crystal  symmetry  system  theory  vacuum work function [eV]
Hf2ReB2  P4/mbm  (201) surface  r2SCAN meta-GGA  4.29
Ca-Au-Zn compound CaAu4Zn2  No. 139  (211) surface plane  r2SCAN meta-GGA  4.00
LiMn3Ge2Te6  C2/m  (10-1) surface  r2SCAN meta-GGA  4.76
magnesium platinum hydride (MgPtH)  No. 123  (101) surface plane  r2SCAN meta-GGA  4.42